Computed values

At the PBEsol + SOC level, Zr5CuBi3 in P6_3/mcm shows a resistivity at 300 K (a) of 110 μΩ cm and a resistivity at 300 K (c) of 25 μΩ cm.

According to HSE06 + SOC, holes in the valence band of BaY2O4 in Pnma has a Seebeck coefficient at 600 K (doping 1e+18 per cm³) of 766 μV/K, a Seebeck coefficient at 600 K (doping 1e+19 per cm³) of 568 μV/K, a Seebeck coefficient at 600 K (doping 1e+20 per cm³) of 370 μV/K and a Seebeck coefficient at 600 K (doping 1e+21 per cm³) of 180 μV/K.

At the r2SCAN+rVV10 level, RbSb2 in C2/m (temp. 600 K) shows a lattice thermal conductivity within one 100 nm grain (a) of 0.27 W/(m K), a lattice thermal conductivity within one 100 nm grain (b) of 0.56 W/(m K) and a lattice thermal conductivity within one 100 nm grain (c) of 0.30 W/(m K).

At the r2SCAN + SOC level, holes in the valence band of MgSb2Se4 in C2/m (remark: The undoped crystal's own electrons and holes change the coefficient by 10 μV/K or more up to 10¹⁸ per cm³ at 900 K, and the second set's often at heavier doping and lower temperature too. Those values hang on the gap, and on giving electrons and holes the same relaxation time. r2SCAN usually makes a gap too narrow. HSE06 gives these bands a gap of 1.21 eV) shows a Seebeck coefficient at 600 K (doping 1e+18 per cm³) of 571 μV/K, a Seebeck coefficient at 600 K (doping 1e+19 per cm³) of 373 μV/K, a Seebeck coefficient at 600 K (doping 1e+20 per cm³) of 186 μV/K and a Seebeck coefficient at 600 K (doping 1e+21 per cm³) of 80 μV/K.

According to r2SCAN, CuMgRhO4 in Imma (remark: may be too low, without LO-TO splitting) has a highest phonon frequency of 649 cm-1.

According to HSE06 + SOC, holes in the valence band of Sr4SeS3 in P4/mmm has a Seebeck coefficient at 300 K (doping 1e+18 per cm³) of 470 μV/K, a Seebeck coefficient at 300 K (doping 1e+19 per cm³) of 277 μV/K, a Seebeck coefficient at 300 K (doping 1e+20 per cm³) of 114 μV/K and a Seebeck coefficient at 300 K (doping 1e+21 per cm³) of 38 μV/K.

According to r2SCAN, CuMnVS4 in Imma (temp. 600 K) has a median free path (heat carriers) of 49 nm, a median speed (heat carriers) of 3.0 km/s and a median lifetime (heat carriers) of 13 ps.

According to r2SCAN, Ca2InNbO6 in P2_1/c (temp. 300 K) has a lattice thermal conductivity within one 100 nm grain (a) of 3.3 W/(m K), a lattice thermal conductivity within one 100 nm grain (b) of 3.2 W/(m K) and a lattice thermal conductivity within one 100 nm grain (c) of 3.5 W/(m K).